Calculated properties

* non-crystalline In–Ga–Zn oxide with [In]:[Ga]:[Zn] = 1:2:1, O atom (bonded to 1 In and 2 Ga; to 1 In and 3 Ga without the defect; 3.30 Å from the defect) at interstitial H (charge -1; as a hydroxyl; nearest metals In at 2.7 Å, In at 2.9 Å, Ga at 3.1 Å, Ga at 3.2 Å and In at 3.2 Å): DFT-r2SCAN (remark: such values missed their lab check; a learned potential made the glass; metals trap two of the electrons, and in HSE06 such forms are almost never as stable as charge +1; includes a lasting rearrangement of the glass) nuclear quadrupole coupling constant C_Q of ¹⁷O 4.87 MHz, EFG asymmetry parameter η 0.64
* non-crystalline In–Ga–Zn oxide with [In]:[Ga]:[Zn] = 2:1:1, O atom (bonded to 2 In, 1 Ga and 1 Zn; 2.77 Å from the defect) at an O vacancy holding one H (charge -1; as H on metal; the missing O was bonded to 1 In, 1 Ga and 1 Zn; nearest metals Ga at 1.5 Å, In at 1.8 Å, Zn at 2.1 Å, In at 3.6 Å and In at 3.6 Å): LAK on r2SCAN geometries (remark: such values missed their lab check; a learned potential made the glass; it may ionize in a larger cell; metals trap two of the electrons, and in HSE06 such forms are almost never as stable as charge +1) nuclear quadrupole coupling constant C_Q of ¹⁷O 2.93 MHz